DFT results

Formula; System; Method; Remark; Final-state energy relative to the isolated neutral passivated site and gas-phase H2O [eV]
a Si dangling bond (backed by two N and one O) near the interface of Si2N2O on Si(001); 3.4 Å into the amorphous Si2N2O from interface 2, total charge 0, reaction: Si-F + H2O → Si-OH + HF; HSE06 hybrid DFT; "one path at one site in one model; the end differs between HSE06 and r2SCAN; not checked against measurements"; 0.73
Si DB with Si_2O backbonding near the interface of HfO2/SiO2/Si(001); 0.5 Å into the Si from interface 4, the lower (001) face of Si against SiO2, total charge 0, reaction: Si-H + H2O → Si-OH + H2; HISS; "one path at one site in one model; the products have a lower arrangement; not checked against measurements"; -0.23
Si dangling bond (three O back bonds) near the interface of SiO2 with the polar faces of 4H-SiC; 4.6 Å into the amorphous SiO2 from interface 1, the Si face, (0001), of 4H-SiC against SiO2, total charge 0, reaction: Si-Cl + H2O → Si-OH + HCl; r²SCAN+rVV10; "one path at one site in one model; an end point may not be fully relaxed; the path dips below its end; the products have a lower arrangement; not checked against measurements"; -0.40
SiO2 on Si0.75Ge0.25(001) strained to Si; Si dangling bond (backed by two Si and one Ge, a model of the Pb1 centre) near the interface, 1.0 Å into the Si0.75Ge0.25 from interface 1, total charge 0, reaction: Si-H + H2O → Si-OH + H2; r²SCAN+rVV10; "one path at one site in one model; the products have a lower arrangement; not checked against measurements"; 0.18